Simulation summary

* rhombohedral perovskite lanthanum aluminium oxide, Er substituting for La: r²SCAN with HSE06 band edges (remark: a further charge may be stable) only stable charge state 0.00 e
* reduced-density amorphous InGaZnO4 (ρ = 5.24 g cm⁻³), O atom (neighbours Ga at 1.86 Å (which has 4 O), Ga at 1.87 Å (3 O), Ga at 2.04 Å (4 O); 2.04 Å from the defect) at an O vacancy holding one H (charge 0; as H on metal; the missing O was bonded to 2 Ga and 1 Zn; nearest metals Ga at 1.7 Å, Zn at 2.0 Å, Ga at 2.3 Å, Zn at 3.0 Å and Zn at 3.4 Å): HSE06 on r²SCAN geometries (remark: a learned potential made the glass; it may ionize in a larger cell; this form is never the stable one in HSE06) atomic s spin population ρ_s in the PAW sphere 0.006 electrons, p-orbital spin population in the atom's PAW sphere 0.061 electrons
* AlN (space group P63mc), interstitial Li at the perfect basal screw dislocation, Burgers vector 1/3⟨11-20⟩, line along ⟨11-20⟩, core structure: shuffle set, in the middle of a six-membered ring, one defect per 12.4 Å of line: dielectric-dependent r²SCAN hybrid on r²SCAN geometries (remark: the same calculation in r2SCAN missed its lab check in Si) defect–dislocation interaction energy at defect charge q = +1, with attraction counted as positive 0.25 eV
* tetragonal strontium titanium trioxide, Tc substituting for Ti, charge -1, spin 1, about C2h symmetry, nucleus: Ti with 6 O at 1.92 to 1.99 Å, 3.9 Å from the atom with the most spin, mean of 2 alike: DD-PBE0 on HSE06 geometries (remark: hardly checked against measurements for such a metal; some of the distortion may be the host's own) ⁴⁷Ti isotropic hyperfine coupling constant 1.34 MHz, A_dip(⁴⁷Ti) (A∥ = A_iso + 2A_dip) -0.17 MHz
* SiO2-covered 4H-SiC(1-100), C atom (bonded to 1 C at 1.34 Å and 3 Si at 1.96 to 1.99 Å; bonded to the added C; 0.2 Å into the 4H-SiC from the interface) at interstitial C (charge +1; spin moment 1 μB; 1.1 Å into the amorphous SiO2 from the interface) in a stack: HSE06 ΔSCF (remark: atoms' shifts narrowly missed their lab check; one small model of the interface; the mean of any spin-split line; includes a wider rearrangement of the stack; atoms move off their sites) change in the same atom's C 1s binding energy on introducing the defect 1.25 eV
* Ag occupying an interfacial Si site in the coincidence-matched Si-terminated CoSi2(111)/Ta-terminated WC-type TaN(0001) heterostructure, Γ = 1/0.86 atoms/nm², 7:12 interface supercell, twisted by 10.9°, TaN lattice strained -2.2% and -2.2%: DFT (r2SCAN) (remark: this method missed its lab check; an idealized interface, with no sites tried inside the TaN; the conductor would break within itself first) Rice-Wang change in cleavage work per impurity atom (negative when embrittling), impurity left on the CoSi2 side of the cleaved interface -0.53 eV, ΔW_sep (solute on the CoSi2 fracture surface) -0.10 J/m^2
* a shorted capacitor of polar (Pca21) Hf0.5Zr0.5O2 (001) between RuAl(110) electrodes, 8 cation planes thick, ordered alloy, CsCl-type RuAl strained to fit the film, abrupt single-domain model, polarization counted from cubic fluorite, with 1/2 F added for each outermost cation at its top interface: PBEsol on r²SCAN+rVV10 geometries (remark: not checked against measurements) difference in average electron barrier height of the two interfaces (polarization up minus down) 0.27 eV, energy difference between polarization states (up minus down) -0.35 J/m^2
* amorphous Ga2O3, O atom (bonded to 3 Ga; 2.71 Å from the defect) at interstitial H (charge -1; as a hydroxyl; nearest metals Ga at 2.5 Å, Ga at 2.6 Å, Ga at 2.9 Å, Ga at 3.2 Å and Ga at 3.2 Å): LAK on r²SCAN geometries (remark: such values missed their lab check; a learned potential made the glass; it may ionize in a larger cell; metals trap two of the electrons) ¹⁷O QCC (C_Q) 5.17 MHz
* alpha-gallium mononitride, Na substituting for Ga, charge -1, Cs but nearly C3v symmetry, local vibrational mode: the highest of 8, mostly of atoms other than the defect's Na: RPBE at r²SCAN's lattice (remark: may lie within the host's longitudinal optical band) harmonic vibrational frequency 742 cm⁻¹
* Rh adatom at a close-packed Au(100) step: transition-state theory on r²SCAN+rVV10 (remark: this method missed its lab check on barriers; the adatom is metastable, as it's lower once it enters or rearranges the surface; functionals disagree on its spin) edge-diffusion jump rate per path along the base of the step at 25 °C 640 s⁻¹, edge-diffusion jump rate per path along the base of the step at 100 °C 59000 s⁻¹, edge-diffusion jump rate per path along the base of the step at 250 °C 1e+07 s⁻¹, edge-diffusion jump rate per path along the base of the step at 400 °C 1.8e+08 s⁻¹
* bond-breaking step HCOOH* → CHOH* + oxygen adatom on molybdenum (321) with a preadsorbed (CH3)3CN density of 3.0 nm⁻², cell cross-section 1.67 nm^2: optB88-vdW//rev-vdW-DF2 (remark: the same calculation in rev-vdW-DF2 missed its lab check on clean surfaces' barriers; the layer has a lower arrangement that the search missed; counts from the reactant's rearranged layer; the search may have missed a lower arrangement of the layer; any barrier to entering the layer is left out) saddle-point energy with respect to the gaseous reactant -1.08 eV
* regular Si-Ge bond near the interface of SiO2 on Ge(001), 0.2 Å into the amorphous SiO2 from interface 2, total charge 0, reaction: Si-Ge + HF → Si-F + H-Ge: r²SCAN+rVV10 (remark: one path at one site in one model; an end point may not be fully relaxed; the path dips below its start; not checked against measurements) forward activation energy 1.31 eV, reaction energy -0.45 eV